First-principles data

[r2SCAN+D3(BJ)] Mo4Se7S (R3m), sheet, 1 layer (remark: doubtful): CBM depth below vacuum = 3.9 eV
[r2SCAN] ZnSnSbBi, (11-20)-oriented film, roughly 9 angstroms thick, using the ordered phase's crystallographic axes, outermost bismuth atoms replaced by phosphorus: CBM depth below vacuum = 4.5 eV
[r2SCAN+D3(BJ)] SnPt2O6 (C2/m), sheet, 2 layers: CBM depth below vacuum = 5.3 eV
[WC] B3P2As (11-20) (#156), 9.8 Å slab: CBM depth below vacuum = 4.8 eV
[r2SCAN] Ca2RhF8 (001) (#12), 8.5 Å slab: CBM depth below vacuum = 6.1 eV
[PBEsol] NbOBr2, 2D slab: CBM depth below vacuum = 4.8 eV
[HSE06] Li3AcBi2 (11-20) (#164), 7.1 Å slab: CBM depth below vacuum = 3.3 eV
[rVV10] UB2O6 (#5), 2D slab, layer number N = 1: CBM depth below vacuum = 5.7 eV
[vdW-DF2] Cs3Au2Br (110) (#123), 11.9 Å slab: CBM depth below vacuum = 2.4 eV
[PBEsol] CsAuSe3 (110) (#15), 11.0 Å slab: CBM depth below vacuum = 3.9 eV
[HSE06] Cd2Hg2SSe3 (P3m1), (11-20) surface, 8.6 Å film: CBM depth below vacuum = 4.3 eV
[vdW-DF3-opt2] ordered Ga0.4Al0.6As (010) (#8), 6.0 Å slab: CBM depth below vacuum = 5.1 eV
[HSE06] Lu2TlF7 (Cmmm), (100) surface, 3.4 Å film: CBM depth below vacuum = 2.9 eV
[HSE06] In5NP4 (R3m), (11-20) surface, 4.0 Å film: CBM depth below vacuum = 3.5 eV
[r2SCAN+rVV10] HfSn2S3Se3, substitutional Pb impurity at the Sn site (Pb_Sn) (next to 4 S and 2 Se) in a sheet, 16.7% Pb substitution: CBM depth below vacuum = 5.9 eV
[PBEsol] Mg2AgAlSe4 (100) (#121), 8.9 Å slab: CBM depth below vacuum = 4.7 eV
[r2SCAN+D3(BJ)] MgY2HfO6 (P21/c), (010) surface, 11.3 Å film: CBM depth below vacuum = 2.3 eV
[r2SCAN+rVV10] AcScTeO6 (11-20) (#149), 5.4 Å slab: CBM depth below vacuum = 4.1 eV
[PBEsol+D3(BJ)] Ga3AlBAs5 (Cm), (010) surface, 7.7 Å film: CBM depth below vacuum = 4.1 eV
[PBEsol] LaCN2F (110) (#11), 9.4 Å slab: CBM depth below vacuum = 2.5 eV
[PBEsol] Sc4STe5 (C2/m), (010) surface, 7.8 Å film: CBM depth below vacuum = 4.5 eV
[HSE06] corundum-type In2S3 (11-20), 6.6 Å slab: CBM depth below vacuum = 5.0 eV
[PBEsol] InGa2P2Sb (010) (#44), 8.2 Å slab: CBM depth below vacuum = 4.1 eV
[PBEsol] YScN2 (010) (#12), 9.9 Å slab: CBM depth below vacuum = 2.6 eV